Within HISS, yttrium on a lattice site (Y_C) in cubic diamond (carbon) (net spin 1 μB at charge 0 and 0 μB at charge -1) (remark: such values missed their lab check) is found to have a full width at half maximum of the emission band at 0 K for electron capture at charge 0 of 0.22 eV and a FWHM at 0 K of the luminescence from hole capture by a centre of charge -1 of 0.09 eV.
A vacancy–phosphorus defect pair (V_N–P_N) in wurtzite gallium nitride in P63mc (net spin 0 μB at charge +3 and 1 μB at charge +2) was studied in DD-r²SCAN (remark: one charge is never the lowest (negative U); such values missed their lab check), where its full width at half maximum of the emission band at 0 K for electron capture at charge +3 equals 0.40 eV.
Within HISS, Ge on Si's site next to a vacancy of C in 4H-SiC in P63mc (on the hexagonal site of Si and the quasi-cubic site of C, net spin 0 μB at charge +2 and 1 μB at charge +1) (remark: such values missed their lab check) is found to have a FWHM at 0 K of the luminescence from hole capture by a centre of charge +1 of 0.43 eV.
A chromium–gold defect pair (Cr_i–Au_Si) in diamond cubic silicon (net spin 2 μB at charge +1 and 3 μB at charge 0) was studied in DD-r²SCAN (remark: may be a broken-symmetry spin state; such values missed their lab check), where its full width at half maximum of the emission band at 0 K for electron capture at charge +1 equals 0.11 eV and its FWHM at 0 K of the luminescence from hole capture by a centre of charge 0 equals 0.10 eV.
A vacancy–zirconium defect pair (V_O–Zr_Ga) in monoclinic gallium oxide (on the Ga site with 6 O neighbours at a mean 2.00 Å and the O site with 4 Ga neighbours at a mean 2.01 Å, net spin 1 μB at charge +2 and 0 μB at charge +1, in a metastable form at charge +2 and +1) was studied in HSE06 hybrid DFT (remark: one charge is never the lowest (negative U); the pair isn't bound at some charges; the host also self-traps holes; such values missed their lab check), where its FWHM at 0 K of the luminescence from hole capture by a centre of charge +1 equals 0.50 eV.
Vanadium (V, which isn't a vacancy) on Al's site in α-Al2O3 in R-3c (net spin 2 μB at charge 0 and 3 μB at charge -1) was studied in DD-r²SCAN (remark: such values missed their lab check), where its full width at half maximum of the emission band at 0 K for electron capture at charge 0 equals 0.79 eV and its FWHM at 0 K of the luminescence from hole capture by a centre of charge -1 equals 0.78 eV.